Simulation summary

Ir(EtCp)(cod) adsorbed on Al/Ir-terminated IrAl(110), cod: 1,5-cyclooctadiene
functional: r²SCAN+rVV10//rev-vdW-DF2
remark: the same calculation in rev-vdW-DF2 missed its lab check
ΔE_ads (negative for stable adsorption): -1.15 eV
formation energy referenced to solid Ir and gas-phase CH₄ and H₂: 16.12 eV

AlMe3 adsorbed on chlorinated α-Al2O3(0001), with 5.1 terminal Cl and 5.1 bridging OH per nm², coverage 0.73 per nm², intact
functional: ωB97M-V//r²SCAN+rVV10
remark: not checked against measurements; counts from the monomer, though the vapour can be largely dimers; at best metastable, as a reacted form is lower in r2SCAN+rVV10
binding energy to the surface (negative if bound): -0.57 eV